We ran r2SCAN on a thin film exposing the (001) face of LiCaAs (t ≈ 8 Å, outermost Ca atoms replaced with Ba) and found that its conduction band minimum below the vacuum level is 1.15 eV. We ran MS-PBEl on Zr substituting for W in hexagonal WC (space group P-6m2) (1 in 18) (remark: doubtful: it includes the strain energy of another functional's geometry) and found that its energy of substitution is 0.95 eV. When full-Heusler HfNi2Sn (space group Fm-3m) is calculated with PBEsol, the electronic DOS in a window of about ±0.2 eV centered on the Fermi energy is 0.527 states/eV per atom and the average Fermi velocity is 3.990 10⁵ m/s. When zinc metasilicate (space group Pnma) is calculated with r2SCAN+rVV10, the formation energy per atom is -2.34 eV per atom. Experiment gives ZnSiO3 (phase not stated) a formation enthalpy of -1260 kJ/mol (298 K). When the CaLa2Ni2 (100) surface (space group Cmmm) (t_film = 8.3 Å) is calculated with r2SCAN+rVV10 (remark: doubtful: the cells may differ in a second way, such as a distortion that only some of them made, so their differences needn't come from the stated change), the work function φ is 2.42 eV. When In substituting for Ge (9-fold site) in LaNi6Ge4 (space group P-6m2) (1 in 12) is calculated with optB88-vdW (remark: doubtful: it includes the strain energy of another functional's geometry), the energy of substitution is 0.87 eV. When AgIn2SbTe2 (space group I-4m2) is calculated with LDA, the volume per atom is 33.0 A^3/atom. We ran PBEsol on a neutral vacant F site (Va(F)) (1-fold site) in ThTl2F6 (space group P-62m) (27-site supercell) (remark: doubtful: the moment doesn't fit the electron count, so bands are partly filled on this k-mesh) and found that its net spin magnetic moment per cell is 0.550 μB and its largest atomic spin magnetic moment is 0.032 μB.